Crystal & Symmetry & System & Theory & Remark & Log10 of the solubility in O atoms per host atom (100 °C) & Log10 of the solubility in O atoms per host atom (400 °C) & Log10 of the solubility in O atoms per host atom (800 °C) \\
\hline
cubic V (vanadium metal) & #229 & O bound to a monovacancy, vacancies in equilibrium, under 1 bar of O2, if no compound forms & RPBE on rescaled r2SCAN geometries & not checked against measurements; run without spin, though r2SCAN would give the crystal moments; beyond the dilute limit, so only a formal value & 21.6 & 10.2 & 5.0 \\